Mn$_{2}$TaSi in Fm$\bar{3}$m; r2SCAN meta-GGA; magnetic moment at the Mn site 0.65 Bohr magnetons; magnetic moment at the Ta site -0.18 Bohr magnetons; magnetic moment at the Si site -0.03 Bohr magnetons
Zr$_{2}$TiIr$_{2}$ in Immm; r2SCAN meta-GGA; Zr 4d contribution to N(E$_{F}$) in states per eV per Zr atom 0.94; Ti 3d contribution to N(E$_{F}$) in states per eV per Ti atom 1.32; Ir 5d contribution to N(E$_{F}$) in states per eV per Ir atom 0.35
Ag$_{3}$Bi$_{2}$SnSe$_{6}$ in C2/m; r2SCAN meta-GGA; Drude plasma frequency 2.62 eV; √⟨v_F²⟩ 5.82 ×10⁵ m/s; resistivity–mean free path product (ρλ) 42.3 ×10⁻¹⁶ Ω m²; lowest free-carrier plasma energy 2.34 eV; largest principal plasma frequency 2.92 eV; product of resistivity and electron mean free path along the most favourable axis 34.5 ×10⁻¹⁶ Ω m²
Mg16TaAl12 in R3m; r2SCAN meta-GGA; volume 19.2 Å^3/atom
Pd7ZnP2 in I4/mmm; r2SCAN meta-GGA; electric field gradient V$_{zz}$ at Zn -0.15 ×10²¹ V/m²; electric field gradient asymmetry η at the zinc nucleus 0.00; unsigned quadrupole coupling constant (QCC) of Zn 0.432 MHz; highest NQR transition frequency for Zn 0.130 MHz; electric field gradient V$_{zz}$ at P -0.41 ×10²¹ V/m²; electric field gradient asymmetry η at the phosphorus nucleus 0.00
Cs$_{2}$HAsO$_{4}$·2H$_{2}$O in P2$_{1}$/c; r2SCAN meta-GGA; occupation n_5p per Cs atom 6.0; barycentre of the filled part of the Cs 5p band referenced to the valence band edge E$_{v}$ -5.94 eV; occupation n_1s per H atom 0.4; barycentre of the filled part of the H 1s band referenced to the valence band edge E$_{v}$ -6.21 eV; occupation n_4s per As atom 0.5; barycentre of the filled part of the As 4s band referenced to the valence band edge E$_{v}$ -7.83 eV
K$_{3}$Sc$_{2}$CrSe$_{6}$ in C2/m; r2SCAN+rVV10; volume 24.9 Å^3/atom
NbV$_{2}$Ga$_{2}$ in P4/mbm; r2SCAN meta-GGA; net magnetic moment μ 0.00 μB per atom
Fe4O3F5 in Cmcm; HSE06 hybrid DFT; computed direct gap E$_{g}$^dir 1.61 eV
SrScIn$_{2}$ in P4/mmm; r2SCAN meta-GGA; volume-normalised absorption cross-section of a small spherical particle in water over 400–700 nm 19 μm²/μm³; volume-normalised absorption cross-section of a small spherical particle in water over 700–1350 nm 5.6 μm²/μm³
TiNbP in Pnma; r2SCAN meta-GGA; volume-normalised absorption cross-section of a small spherical particle in water over 400–700 nm 13 μm²/μm³; volume-normalised absorption cross-section of a small spherical particle in water over 700–1350 nm 4.3 μm²/μm³
KAgUSe$_{3}$ in Cmcm; r2SCAN+rVV10; m$_{h}$* along a 0.76 m0; hole eff. mass (c direction) 2.4 m0; hole eff. mass (b direction) 8.0 m0
HfNiGe in F$\bar{4}$3m; HSE06 hybrid DFT; computed direct gap E$_{g}$^dir 1.70 eV; computed band gap with SOC 0.65 eV; computed lowest direct bandgap including spin-orbit interaction 1.49 eV
RbNaLiBi in R3m; r2SCAN meta-GGA; r2SCAN band gap without spin-orbit coupling 0.15 eV
tetragonal PrCu2Ge2 in I4/mmm; r2SCAN meta-GGA; volume 17.7 Å^3/atom
V3Te4 in C2/m; r2SCAN meta-GGA; V 3d contribution to N(E$_{F}$) in states per eV per V atom 1.06; Te 5s contribution to N(E$_{F}$) in states per eV per Te atom 0.016; Te 5p contribution to N(E$_{F}$) in states per eV per Te atom 0.21